With r²SCAN, we obtain for a neutral Sc vacancy (site 1 of 3) in scandium indium nitride Sc$_{6}$InN$_{7}$ in C2/m (cell size N$_{atoms}$ = 28) (remark: doubtful: the moment doesn't fit the electron count, so bands are partly filled on this k-mesh) a net spin moment of the cell of 1.858 μB and a largest spin moment on one atom of 0.374 μB.
Calculations on a Na-on-Mg substitution in magnesium cobalt oxide Mg$_{2}$CoO$_{4}$ in Fd$\bar{3}$m (1 of 8 replaced) with WC (remark: doubtful) yield a net spin moment of the cell of 0.001 μB and a largest spin moment on one atom of 2.969 μB.
With PBE, we obtain for a N-on-O substitution (next to 2 Mg and 4 Zn) in magnesium zinc oxide Mg$_{2}$ZnO$_{3}$ in I4/mmm (6.67% N-doped, under +0.75% (001) epitaxial strain) (remark: doubtful) a net spin moment of the cell of 0.986 μB.
With LDA, we obtain for a neutral Cr vacancy in CaCrF4 in I4/mcm (24-atom cell) a net spin moment of the cell of 10 μB and a largest spin moment on one atom of 3.942 μB.
With r2SCAN+rVV10, we obtain for a neutral Mo vacancy in rhombohedral MoSe$_{2}$ (cell size N$_{atoms}$ = 36) (remark: doubtful: the moment doesn't fit the electron count, so bands are partly filled on this k-mesh) a net spin moment of the cell of 2.815 μB and a largest spin moment on one atom of 0.251 μB.
With PBE, we obtain for In substituting for Zn (site 2 of 3) in BeZnO2 in P3m1 (11.1% In) (remark: doubtful) a net spin moment of the cell of 0.124 μB and a largest spin moment on one atom of 0.010 μB.
With mBJ, we obtain for N substituting for C in 3C-SiC in F-43m (1 in 27) (remark: doubtful) a net spin moment of the cell of 0.002 μB and a largest spin moment on one atom of 0.000 μB.
With revTPSS, we obtain for Zn substituting for Na in nitratine (NaNO3) in R-3c (1 in 8) (remark: doubtful: the moment doesn't fit the electron count, so bands are partly filled on this k-mesh) a net spin moment of the cell of 0.899 μB and a largest spin moment on one atom of 0.069 μB.
Calculations on a Li-on-Mg substitution in magnesium zinc chloride MgZnCl$_{4}$ in P$\bar{4}$m2 (1 of 4 replaced) with PBEsol (remark: doubtful) yield a net spin moment of the cell of 0.000 μB and a largest spin moment on one atom of 0.000 μB.
Calculations on a neutral Zr vacancy in zirconium oxide ZrO$_{2}$ in P4$_{2}$/nmc (biaxially strained by -1.2% in the (001) plane, cell of 24 atoms) with PBEsol yield a net spin moment of the cell of 4 μB and a largest spin moment on one atom of 0.551 μB.
Calculations on a neutral La interstitial in LaCeCl6 in P-6 (24-atom cell) with PBEsol (remark: doubtful: the moment doesn't fit the electron count, so bands are partly filled on this k-mesh) yield a net spin moment of the cell of 4.967 μB and a largest spin moment on one atom of 1.307 μB.
With LDA, we obtain for a P-on-S substitution (next to 3 Zr) in zirconium titanium sulfide ZrTiS$_{4}$ in P$\bar{3}$m1 (1 of 16 replaced) (remark: doubtful) a net spin moment of the cell of 0.310 μB and a largest spin moment on one atom of 0.059 μB.
With PBEsol, we obtain for the neutral Zn self-interstitial in Zn$_{6}$STe$_{5}$ in P$\bar{4}$m2 (cell size N$_{atoms}$ = 24) (remark: doubtful) a net spin moment of the cell of 0.203 μB and a largest spin moment on one atom of 0.049 μB.
Calculations on a Te-on-Br substitution in Th$_{2}$N$_{2}$BrCl in P2$_{1}$/m (1 of 4 replaced) with PBEsol yield a net spin moment of the cell of 0.913 μB and a largest spin moment on one atom of 0.276 μB.
Calculations on a neutral Se vacancy (site 2 of 3) in a sheet of ZrSSe (cell size N$_{atoms}$ = 24) with LDA (remark: doubtful) yield a net spin moment of the cell of 0.000 μB.
Calculations on a neutral As vacancy (site 3 of 5) in gallium aluminum arsenide Ga$_{3}$Al$_{2}$As$_{5}$ in P1 (cell size N$_{atoms}$ = 30) with LAK (remark: doubtful) yield a net spin moment of the cell of 1 μB.
Calculations on a C-on-N substitution (next to 1 In and 5 Sc) in scandium indium nitride Sc$_{3}$InN$_{4}$ in P4/mmm (1 of 16 replaced) with LDA (remark: doubtful: the moment doesn't fit the electron count, so bands are partly filled on this k-mesh) yield a net spin moment of the cell of 0.651 μB and a largest spin moment on one atom of 0.238 μB.
With PBE, we obtain for a neutral La vacancy in LaYO3 in P3m1 (30-atom cell) a net spin moment of the cell of 3 μB and a largest spin moment on one atom of 0.277 μB.
With PBEsol, we obtain for a Si-on-Ga substitution in indium gallium aluminum arsenide InGaAlAs$_{3}$ in P3m1 (1 of 4 replaced) (remark: doubtful) a net spin moment of the cell of 0.333 μB and a largest spin moment on one atom of 0.036 μB.
Calculations on Sc substituting for Zr in BaZrO3 in I4/mcm (1 in 6) with HSE06 (remark: doubtful) yield a net spin moment of the cell of 1 μB.
With r2SCAN+D3(BJ), we obtain for In substituting for Sn (next to 1 Ge and 3 Si) in Sn2Ge3Si3 in P3m1 (25% In) (remark: doubtful) a net spin moment of the cell of 0.175 μB and a largest spin moment on one atom of 0.044 μB.
With PBE, we obtain for a Mn-on-Ga substitution in wurtzite GaN in P6$_{3}$mc (1 of 18 replaced) a net spin moment of the cell of 4 μB and a largest spin moment on one atom of 3.521 μB.
Calculations on neutral interstitial Li in Na$_{3}$SbO$_{3}$ in I$\bar{4}$3m (cell size N$_{atoms}$ = 28) with RPBE yield a net spin moment of the cell of 0.999 μB and a largest spin moment on one atom of 0.027 μB.
Calculations on an In-on-Pb substitution (site 6 of 6) in Pb$_{6}$SSe$_{3}$Te$_{2}$ in P3m1 (1 of 18 replaced) with PBEsol (remark: doubtful: the moment doesn't fit the electron count, so bands are partly filled on this k-mesh) yield a net spin moment of the cell of 0.555 μB and a largest spin moment on one atom of 0.112 μB.
Calculations on a Ti-on-Sb substitution (site 1 of 3) in BiSb$_{3}$Se$_{3}$Te$_{3}$ in Cm (1 of 9 replaced) with PBE+D3(BJ) (remark: doubtful: the moment doesn't fit the electron count, so bands are partly filled on this k-mesh) yield a net spin moment of the cell of 0.848 μB and a largest spin moment on one atom of 0.652 μB.
Calculations on Mn substituting for Cd in CdS in I-4m2 (under +2% of biaxial strain in the (001) plane, 6.25% Mn) with PBE yield a net spin moment of the cell of 5 μB and a largest spin moment on one atom of 4.104 μB.
Calculations on neutral interstitial F in GeC$_{3}$ in P$\bar{4}$m2 (cell size N$_{atoms}$ = 32) with PBE+D3 (remark: doubtful) yield a net spin moment of the cell of 0.000 μB and a largest spin moment on one atom of 0.000 μB.
With vdW-DF, we obtain for a Zn-on-In substitution (site 2 of 3) in indium aluminum nitride InAlN$_{2}$ in P3m1 (with 11.1% zinc) (remark: doubtful) a net spin moment of the cell of 0.000 μB and a largest spin moment on one atom of 0.000 μB.
Calculations on a P-on-S substitution in potassium yttrium sulfide KYS$_{2}$ in R$\bar{3}$m (1 of 26 replaced) with PBEsol yield a net spin moment of the cell of 1 μB and a largest spin moment on one atom of 0.504 μB.
With r²SCAN, we obtain for F substituting for O (site 2 of 2) in BaO2 in Pnma (1 in 16) a net spin moment of the cell of 1 μB and a largest spin moment on one atom of 0.282 μB.
With r2SCAN+D3(BJ), we obtain for a neutral S vacancy (site 2 of 3) in hafnium titanium sulfide Hf$_{3}$TiS$_{8}$ in P2/m (cell size N$_{atoms}$ = 24) a net spin moment of the cell of 2 μB and a largest spin moment on one atom of 0.927 μB.
With optB88-vdW, we obtain for a neutral Cd vacancy in cubic CdRbF$_{3}$ in Pm$\bar{3}$m (cell size N$_{atoms}$ = 40) (remark: doubtful: the moment doesn't fit the electron count, so bands are partly filled on this k-mesh) a net spin moment of the cell of 0.613 μB and a largest spin moment on one atom of 0.042 μB.